When vacancy-compensated Mg-doped Pca2₁ HfO$_2$, Mg on 3.12% of cation sites and vacancies on 1.56% of O sites (ε$_{xx}$ = ε$_{yy}$ = -3% referred to the polar phase's (111) plane, this phase's own lowest-energy orientation, one SQS realization, Hf$_{31}$MgO$_{63}$) is calculated with HSE06 on r2SCAN+rVV10 geometries (remark: not checked against measurements), the highest occupied state relative to that of the polar Pca2_1 film (anion alignment) is 0.00 eV and the CBM position referenced to the CBM of the polar Pca21 film, using anion alignment is 0.00 eV.

When the nonpolar orthorhombic Pbcn polymorph of HfO$_2$ at an Ba cation fraction of 3.12% and a compensating O-vacancy site fraction of 1.56% (ε$_{xx}$ = ε$_{yy}$ = -3% referred to the polar phase's (001) plane, this phase's own lowest-energy orientation, one SQS realization, Hf$_{31}$BaO$_{63}$) is calculated with HSE06 on r2SCAN+rVV10 geometries (remark: not checked against measurements), the highest occupied state relative to that of the polar Pca2_1 film (anion alignment) is -0.36 eV and the CBM position referenced to the CBM of the polar Pca21 film, using anion alignment is -0.44 eV.

When tetragonal (P42/nmc) ZrO$_2$:Ca with Ca at a cation-site fraction of 3.12% and compensating V_O at an O-site fraction of 1.56% (ε$_{xx}$ = ε$_{yy}$ = +3% referred to the polar phase's (111) plane, this phase's own lowest-energy orientation, one SQS realization, Zr$_{31}$CaO$_{63}$) is calculated with HSE06 on r2SCAN+rVV10 geometries (remark: not checked against measurements; the tetragonal cell is distorted, and is tetragonal only on average), the highest occupied state relative to that of the polar Pca2_1 film (anion alignment) is 0.02 eV and the CBM position referenced to the CBM of the polar Pca21 film, using anion alignment is 0.17 eV.

When Sc-doped m-Hf$_{0.5}$Zr$_{0.5}$O$_2$ (P21/c), 6.25 cat% Sc, with 1.56% compensating O vacancies (ε$_{xx}$ = ε$_{yy}$ = 0% referred to the polar phase's (111) plane, this phase's own lowest-energy orientation, one SQS realization, Hf$_{15}$Zr$_{15}$Sc$_2$O$_{63}$) is calculated with HSE06 on r2SCAN+rVV10 geometries (remark: not checked against measurements; the monoclinic phase is strongly distorted), the highest occupied state relative to that of the polar Pca2_1 film (anion alignment) is -0.17 eV and the CBM position referenced to the CBM of the polar Pca21 film, using anion alignment is 0.16 eV.

When Mg-doped m-ZrO$_2$ (P21/c), 3.12 cat% Mg, with 1.56% compensating O vacancies (ε$_{xx}$ = ε$_{yy}$ = 0% referred to the polar phase's (111) plane, this phase's own lowest-energy orientation, one SQS realization, Zr$_{31}$MgO$_{63}$) is calculated with HSE06 on r2SCAN+rVV10 geometries (remark: not checked against measurements; the monoclinic phase is strongly distorted), the highest occupied state relative to that of the polar Pca2_1 film (anion alignment) is -0.18 eV and the CBM position referenced to the CBM of the polar Pca21 film, using anion alignment is 0.08 eV.

When Al-doped m-HfO$_2$ (P21/c), 6.25 cat% Al, with 1.56% compensating O vacancies (ε$_{xx}$ = ε$_{yy}$ = 0% referred to the polar phase's (001) plane, this phase's own lowest-energy orientation, one SQS realization, Hf$_{30}$Al$_2$O$_{63}$) is calculated with HSE06 on r2SCAN+rVV10 geometries (remark: not checked against measurements), the highest occupied state relative to that of the polar Pca2_1 film (anion alignment) is -0.02 eV and the CBM position referenced to the CBM of the polar Pca21 film, using anion alignment is 0.29 eV.

We ran HSE06 on r2SCAN+rVV10 geometries on tetragonal (P42/nmc) Hf0.5Zr0.5O2 with Y on 6.25% of the cation sites and compensating vacancies on 1.56% of the O sites (clamped to the polar phase's (111) plane at +3% biaxial strain, in its own lowest orientation, one quasi-random Hf15Zr15Y2O63 cell) (remark: not checked against measurements; the tetragonal cell is distorted, and is tetragonal only on average) and found that its highest occupied state relative to that of the polar Pca2_1 film (anion alignment) is 0.01 eV and its CBM position referenced to the CBM of the polar Pca21 film, using anion alignment is 0.62 eV.

We ran HSE06 on r2SCAN+rVV10 geometries on m-phase HfO$_2$ (P21/c) with a silicon content of 6.25% of all cations (ε$_{xx}$ = ε$_{yy}$ = -2% referred to the polar phase's (001) plane, this phase's own lowest-energy orientation, one SQS realization, Hf$_{30}$Si$_2$O$_{64}$) (remark: not checked against measurements) and found that its highest occupied state relative to that of the polar Pca2_1 film (anion alignment) is 0.14 eV and its CBM position referenced to the CBM of the polar Pca21 film, using anion alignment is -0.38 eV.

We ran HSE06 on r2SCAN+rVV10 geometries on tetragonal (P42/nmc) ZrO$_2$:Sc with Sc at a cation-site fraction of 6.25% and compensating V_O at an O-site fraction of 1.56% (ε$_{xx}$ = ε$_{yy}$ = 0% referred to the polar phase's (111) plane, this phase's own lowest-energy orientation, one SQS realization, Zr$_{30}$Sc$_2$O$_{63}$) (remark: not checked against measurements) and found that its highest occupied state relative to that of the polar Pca2_1 film (anion alignment) is -0.15 eV and its CBM position referenced to the CBM of the polar Pca21 film, using anion alignment is 0.50 eV.

When tetragonal (P42/nmc) ZrO$_2$ doped with 6.25 at.% Ce (cation basis) (ε$_{xx}$ = ε$_{yy}$ = -2% referred to the polar phase's (001) plane, this phase's own lowest-energy orientation, one SQS realization, Zr$_{30}$Ce$_2$O$_{64}$) is calculated with HSE06 on r2SCAN+rVV10 geometries (remark: not checked against measurements), the highest occupied state relative to that of the polar Pca2_1 film (anion alignment) is -0.19 eV and the CBM position referenced to the CBM of the polar Pca21 film, using anion alignment is 0.05 eV.

When tetragonal (P42/nmc) ZrO2 with Al on 6.25% of the cation sites and compensating vacancies on 1.56% of the O sites (clamped to the polar phase's (111) plane at -1% biaxial strain, in its own lowest orientation, one quasi-random Zr30Al2O63 cell) is calculated with HSE06 on r2SCAN+rVV10 geometries (remark: not checked against measurements; the polar phase is strongly distorted), the highest occupied state relative to that of the polar Pca2_1 film (anion alignment) is -0.14 eV and the CBM position referenced to the CBM of the polar Pca21 film, using anion alignment is 0.07 eV.

When antipolar orthorhombic (Pbca) ZrO2 with Ba on 3.12% of the cation sites and compensating vacancies on 1.56% of the O sites (clamped to the polar phase's (111) plane at +3% biaxial strain, in its own lowest orientation, one quasi-random Zr31BaO63 cell) is calculated with HSE06 on r2SCAN+rVV10 geometries (remark: not checked against measurements), the highest occupied state relative to that of the polar Pca2_1 film (anion alignment) is -0.02 eV and the CBM position referenced to the CBM of the polar Pca21 film, using anion alignment is -0.13 eV.

We ran HSE06 on r2SCAN+rVV10 geometries on antipolar orthorhombic (Pbca) ZrO2 (clamped to the polar phase's (001) plane at -1% biaxial strain, in its own lowest orientation) (remark: not checked against measurements) and found that its highest occupied state relative to that of the polar Pca2_1 film (anion alignment) is -0.12 eV and its CBM position referenced to the CBM of the polar Pca21 film, using anion alignment is -0.13 eV.

We ran HSE06 on r2SCAN+rVV10 geometries on tetragonal (P42/nmc) HfO$_2$ doped with 6.25 at.% Ti (cation basis) (ε$_{xx}$ = ε$_{yy}$ = -3% referred to the polar phase's (001) plane, this phase's own lowest-energy orientation, one SQS realization, Hf$_{30}$Ti$_2$O$_{64}$) (remark: not checked against measurements; the tetragonal cell is distorted, and is tetragonal only on average) and found that its highest occupied state relative to that of the polar Pca2_1 film (anion alignment) is -0.19 eV and its CBM position referenced to the CBM of the polar Pca21 film, using anion alignment is 0.32 eV.

We ran HSE06 on r2SCAN+rVV10 geometries on vacancy-compensated Y-doped Pca2₁ ZrO$_2$, Y on 6.25% of cation sites and vacancies on 1.56% of O sites (ε$_{xx}$ = ε$_{yy}$ = 0% referred to the polar phase's (001) plane, this phase's own lowest-energy orientation, one SQS realization, Zr$_{30}$Y$_2$O$_{63}$) (remark: not checked against measurements) and found that its highest occupied state relative to that of the polar Pca2_1 film (anion alignment) is 0.00 eV and its CBM position referenced to the CBM of the polar Pca21 film, using anion alignment is 0.00 eV.

We ran HSE06 on r2SCAN+rVV10 geometries on tetragonal (P42/nmc) Hf0.5Zr0.5O2 (clamped to the polar phase's (001) plane at 0% biaxial strain, in its own lowest orientation, one quasi-random Hf16Zr16O64 cell) (remark: not checked against measurements) and found that its highest occupied state relative to that of the polar Pca2_1 film (anion alignment) is -0.17 eV and its CBM position referenced to the CBM of the polar Pca21 film, using anion alignment is 0.10 eV.

We ran HSE06 on r2SCAN+rVV10 geometries on HfO$_2$ + 3.12 at.% Ca (cation basis), orthorhombic Pbca, antipolar, with 1.56% of O sites empty to balance the dopant charge (ε$_{xx}$ = ε$_{yy}$ = +3% referred to the polar phase's (001) plane, this phase's own lowest-energy orientation, one SQS realization, Hf$_{31}$CaO$_{63}$) (remark: not checked against measurements) and found that its highest occupied state relative to that of the polar Pca2_1 film (anion alignment) is -0.09 eV and its CBM position referenced to the CBM of the polar Pca21 film, using anion alignment is 0.55 eV.

When polar orthorhombic (Pca21) Hf0.5Zr0.5O2 with Ce on 6.25% of the cation sites (clamped to the polar phase's (001) plane at -2% biaxial strain, in its own lowest orientation, one quasi-random Hf15Zr15Ce2O64 cell) is calculated with HSE06 on r2SCAN+rVV10 geometries (remark: not checked against measurements), the highest occupied state relative to that of the polar Pca2_1 film (anion alignment) is -0.04 eV and the CBM position referenced to the CBM of the polar Pca21 film, using anion alignment is -0.14 eV.

When tetragonal (P42/nmc) Hf$_{0.5}$Zr$_{0.5}$O$_2$ doped with 6.25 at.% Ge (cation basis) (ε$_{xx}$ = ε$_{yy}$ = -2% referred to the polar phase's (111) plane, this phase's own lowest-energy orientation, one SQS realization, Hf$_{15}$Zr$_{15}$Ge$_2$O$_{64}$) is calculated with HSE06 on r2SCAN+rVV10 geometries (remark: not checked against measurements; the tetragonal cell is distorted, and is tetragonal only on average), the highest occupied state relative to that of the polar Pca2_1 film (anion alignment) is -0.05 eV and the CBM position referenced to the CBM of the polar Pca21 film, using anion alignment is 0.15 eV.

We ran HSE06 on r2SCAN+rVV10 geometries on Hf$_{0.5}$Zr$_{0.5}$O$_2$ + 6.25 at.% Gd (cation basis), orthorhombic Pbca, antipolar, with 1.56% of O sites empty to balance the dopant charge (ε$_{xx}$ = ε$_{yy}$ = +3% referred to the polar phase's (001) plane, this phase's own lowest-energy orientation, one SQS realization, Hf$_{15}$Zr$_{15}$Gd$_2$O$_{63}$) (remark: not checked against measurements; 4f levels left out) and found that its highest occupied state relative to that of the polar Pca2_1 film (anion alignment) is 0.00 eV and its CBM position referenced to the CBM of the polar Pca21 film, using anion alignment is 0.22 eV.

We ran HSE06 on r2SCAN+rVV10 geometries on tetragonal (P42/nmc) Hf$_{0.5}$Zr$_{0.5}$O$_2$:Mg with Mg at a cation-site fraction of 3.12% and compensating V_O at an O-site fraction of 1.56% (ε$_{xx}$ = ε$_{yy}$ = -1% referred to the polar phase's (111) plane, this phase's own lowest-energy orientation, one SQS realization, Zr$_{16}$Hf$_{15}$MgO$_{63}$) (remark: not checked against measurements; the tetragonal cell is distorted, and is tetragonal only on average) and found that its highest occupied state relative to that of the polar Pca2_1 film (anion alignment) is -0.08 eV and its CBM position referenced to the CBM of the polar Pca21 film, using anion alignment is 0.32 eV.

We ran HSE06 on r2SCAN+rVV10 geometries on polar orthorhombic (Pca21) ZrO2 with Sr on 3.12% of the cation sites and compensating vacancies on 1.56% of the O sites (clamped to the polar phase's (001) plane at -3% biaxial strain, in its own lowest orientation, one quasi-random Zr31SrO63 cell) (remark: not checked against measurements) and found that its highest occupied state relative to that of the polar Pca2_1 film (anion alignment) is -0.10 eV and its CBM position referenced to the CBM of the polar Pca21 film, using anion alignment is -0.12 eV.

When m-phase Hf$_{0.5}$Zr$_{0.5}$O$_2$ (P21/c) with a silicon content of 6.25% of all cations (ε$_{xx}$ = ε$_{yy}$ = -1% referred to the polar phase's (111) plane, this phase's own lowest-energy orientation, one SQS realization, Hf$_{15}$Zr$_{15}$Si$_2$O$_{64}$) is calculated with HSE06 on r2SCAN+rVV10 geometries (remark: not checked against measurements; the monoclinic phase is strongly distorted), the highest occupied state relative to that of the polar Pca2_1 film (anion alignment) is -0.06 eV and the CBM position referenced to the CBM of the polar Pca21 film, using anion alignment is -0.02 eV.

When La-doped m-Hf$_{0.5}$Zr$_{0.5}$O$_2$ (P21/c), 6.25 cat% La, with 1.56% compensating O vacancies (ε$_{xx}$ = ε$_{yy}$ = -1% referred to the polar phase's (001) plane, this phase's own lowest-energy orientation, one SQS realization, Hf$_{15}$Zr$_{15}$La$_2$O$_{63}$) is calculated with HSE06 on r2SCAN+rVV10 geometries (remark: not checked against measurements), the highest occupied state relative to that of the polar Pca2_1 film (anion alignment) is -0.03 eV and the CBM position referenced to the CBM of the polar Pca21 film, using anion alignment is 0.00 eV.